DFT results

[ωB97X-D3(BJ)] gaseous HfCpCl3⁻, doublet, anion of: trichloro(cyclopentadienyl)hafnium: smallest hafnium–carbon internuclear separation (central atom to ligand) = 2.329 Å, maximum centre-to-ligand Hf–C distance = 2.528 Å, smallest hafnium–chlorine internuclear separation (central atom to ligand) = 2.432 Å, maximum centre-to-ligand Hf–Cl distance = 2.469 Å, smallest ∠(Cl–Hf–Cl) = 94 °, maximum Cl-Hf-Cl angle = 104 °
[ωB97X-D3(BJ)] gaseous HfEt(NMe2)2⁺, singlet, rearranged, cation of: bis(dimethylamido)(ethyl)hafnium: shortest Hf–C interatomic distance = 2.181 Å, shortest Hf–N interatomic distance = 1.983 Å
[ωB97X-D3(BJ)] gaseous Hf(MeCp)2Me⁺, singlet, cation of: methylbis(methylcyclopentadienyl)hafnium: smallest hafnium–carbon internuclear separation (central atom to ligand) = 2.221 Å, maximum centre-to-ligand Hf–C distance = 2.468 Å, smallest C-Hf-MeCp angle = 110 degrees, largest C-Hf-MeCp angle = 111 degrees, MeCp-Hf-MeCp angle = 138 degrees
[ωB97X-D3(BJ)] gaseous HfCpCl3⁺, doublet, cation of: trichloro(cyclopentadienyl)hafnium: smallest hafnium–carbon internuclear separation (central atom to ligand) = 2.573 Å, maximum centre-to-ligand Hf–C distance = 2.636 Å, distance between the central Hf atom and a coordinating Cl atom = 2.299 Å, smallest ∠(Cl–Hf–Cl) = 107 °, maximum Cl-Hf-Cl angle = 111 °, minimum Cl–Hf–Cp angle = 103 °
[ωB97X-D3(BJ)] gaseous HfCp2Cl, name: chlorobis(cyclopentadienyl)hafnium: smallest hafnium–carbon internuclear separation (central atom to ligand) = 2.455 Å, maximum centre-to-ligand Hf–C distance = 2.498 Å, d(Hf–Cl) = 2.407 Å, ∠Cl–Hf–Cp = 112 °, Cnt–Hf–Cnt angle (Cnt = cyclopentadienyl centroid) = 137 °
[ωB97X-D3(BJ)] gaseous HfCp2Me2⁻, doublet, anion of: bis(cyclopentadienyl)dimethylhafnium (remark: more diffuse functions might bind the anion more; the ion is at best metastable): smallest hafnium–carbon internuclear separation (central atom to ligand) = 2.345 Å, maximum centre-to-ligand Hf–C distance = 2.550 Å, ∠C–Hf–C = 83 °, minimum C–Hf–Cp angle = 106 °, largest C–Hf–cyclopentadienyl angle = 107 °, Cnt–Hf–Cnt angle (Cnt = cyclopentadienyl centroid) = 136 °
[ωB97X-D3(BJ)] gaseous Hf(EtCp)(NMe2)3, name: tris(dimethylamido)(ethylcyclopentadienyl)hafnium: smallest hafnium–carbon internuclear separation (central atom to ligand) = 2.503 Å, maximum centre-to-ligand Hf–C distance = 2.580 Å, smallest hafnium–nitrogen internuclear separation (central atom to ligand) = 2.054 Å, maximum centre-to-ligand Hf–N distance = 2.059 Å, smallest EtCp-Hf-N angle = 113 degrees, largest EtCp-Hf-N angle = 117 degrees
[ωB97X-D3(BJ)] gaseous HfCp(NMe2)3⁺, doublet, cation of: (cyclopentadienyl)tris(dimethylamido)hafnium: smallest hafnium–carbon internuclear separation (central atom to ligand) = 2.463 Å, maximum centre-to-ligand Hf–C distance = 2.527 Å, smallest hafnium–nitrogen internuclear separation (central atom to ligand) = 2.004 Å, maximum centre-to-ligand Hf–N distance = 2.252 Å, ∠(Cp–Hf–N)_min = 107 °, Cp-Hf-N angle (max.) = 121 °
[ωB97X-D3(BJ)] gaseous HfCp2Br⁻, singlet, anion of: bromobis(cyclopentadienyl)hafnium: smallest hafnium–carbon internuclear separation (central atom to ligand) = 2.356 Å, maximum centre-to-ligand Hf–C distance = 2.525 Å, d(Hf–Br) = 2.651 Å, ∠Br–Hf–Cp = 110 °, Cnt–Hf–Cnt angle (Cnt = cyclopentadienyl centroid) = 139 °
[ωB97X-D3(BJ)] gaseous HfCp2F⁻, singlet, anion of: bis(cyclopentadienyl)fluorohafnium: smallest hafnium–carbon internuclear separation (central atom to ligand) = 2.404 Å, maximum centre-to-ligand Hf–C distance = 2.533 Å, d(Hf–F) = 2.012 Å, Cnt–Hf–Cnt angle (Cnt = cyclopentadienyl centroid) = 138 °, ∠Cp–Hf–F = 111 °
[ωB97X-D3(BJ)] gaseous HfEtCl⁺, doublet, rearranged, cation of: chloro(ethyl)hafnium: shortest Hf–C interatomic distance = 2.104 Å, d(Hf–Cl) = 2.262 Å
[ωB97X-D3(BJ)] gaseous HfCp(NH2)2, name: diamido(cyclopentadienyl)hafnium: smallest hafnium–carbon internuclear separation (central atom to ligand) = 2.456 Å, maximum centre-to-ligand Hf–C distance = 2.559 Å, distance between the central Hf atom and a coordinating N atom = 2.048 Å, ∠(Cp–Hf–N)_min = 113 °, Cp-Hf-N angle (max.) = 137 °, ∠N–Hf–N = 110 °
[ωB97X-D3(BJ)] gaseous HfCp2Br2⁻, doublet, anion of: dibromobis(cyclopentadienyl)hafnium: smallest hafnium–carbon internuclear separation (central atom to ligand) = 2.433 Å, maximum centre-to-ligand Hf–C distance = 2.545 Å, distance between the central Hf atom and a coordinating Br atom = 2.691 Å, ∠Br–Hf–Br = 88 °, minimum Br–Hf–Cp angle = 106 °, largest Br–Hf–cyclopentadienyl angle = 107 °
[ωB97X-D3(BJ)] gaseous HfCpMe⁺, doublet, cation of: (cyclopentadienyl)(methyl)hafnium: smallest hafnium–carbon internuclear separation (central atom to ligand) = 2.156 Å, maximum centre-to-ligand Hf–C distance = 2.468 Å, ∠C–Hf–Cp = 114 °
[PBE0-D3(BJ)] gaseous HfCpCl3: minimum Hf-C distance from the central atom to a ligand = 2.472 Å, longest center-to-ligand Hf-C distance = 2.480 Å, r(Hf-Cl) between the central atom and the ligand = 2.337 Å, intrinsic atomic orbital charge on the central Hf = 1.23 e, Bader partial charge on the Hf centre = 2.35 e